Calculated properties

## tantalum(IV) chloride (TaCl4) in C2/m
r2SCAN meta-GGA results
calculated band gap: 1.17 eV

## GeSiCSn in P3m1, neutral Sn self-interstitial (Sn_{i}), pure-element reservoirs, 36-atom supercell
DFT (PBE) results
ΔEf: 4.43 eV

## Be2CaGe2 in Cmme, Pb at the Ge position (Pb_{Ge}) (4-fold site), substituted fraction x = 1/12
PET-MAD-S 1.6 (machine-learned potential) results
energy of substitution: 1.20 eV

## Sr4HfTiZr2O12 in P4/m
r2SCAN meta-GGA results
formation energy per atom: -3.56 eV atom⁻¹